Computed values

Q: What does r²SCAN give for antimony on a hafnium site at an I2-type (0001) stacking fault in Hf (hafnium) (space group P6_3/mmc) (remark: this method missed its lab check)?
A: The change in the fault energy per 1% of sites (estimated for a dilute random solution) is -31.6 mJ/m².

Task: estimate the r2SCAN on PBEsol geometries result for chemical (antisite) disorder in Al3Sc (scandium trialuminide) (space group Pm-3m) (long-range order parameter 0.49, where 1 is ordered and 0 random).
Answer: rough share of the projected density of states at the Fermi level (on Sc) 74 % and rough share of the projected density of states at the Fermi level (on Al) 26 %

Q: What does r²SCAN give for V_O–H complex near the a-Al2O3/a-InGaZnO4 interface (1.2 Å into the amorphous Al2O3 from interface 1) (remark: one site in one model; the passivant doesn't stay bonded at the defect; this method missed its lab check)?
A: The O-H bond length (charge state +3) is 0.969 Å, the harmonic O-H stretch wavenumber (charge state +3) is 3696 cm-1, the anharmonic O-H stretch wavenumber (charge state +3) is 3517 cm-1, the harmonic O-D stretch wavenumber (charge state +3) is 2691 cm-1 and the anharmonic O-D stretch wavenumber (charge state +3) is 2595 cm-1.

Task: estimate the ωB97M-V//ωB97X-D3(BJ) result for the gas-phase dissociation AlMe2(NEt2) → AlMe(NEt2) + CH3 (remark: not checked against measurements).
Answer: bond dissociation energy at 0 K 3.71 eV